Calculated properties

Task: estimate the RPBE result for Pd<sub>2</sub>In intermetallic [Pnma, no. 62] (remark: not checked against measurements).
Answer: squared Drude plasma energy (along a) 11.0 eV², squared Drude plasma energy (along b) 24.2 eV² and squared Drude plasma energy (along c) 35.9 eV²